First-principles data

## InLiO6Si2 (space group C2/c)
r2SCAN meta-GGA results
shortest interatomic distance: 1.598 Å